Within HSE06, Zn2YCa (No. 225) is found to have a D(E) averaged from about 0.2 eV below to about 0.2 eV above EF of 0.503 states/eV per atom and a Fermi velocity averaged over the Fermi surface of 6.600 10⁵ m/s.
AuNaO2 (No. 63) was studied in AK13, where its calculated energy band gap equals 1.91 eV.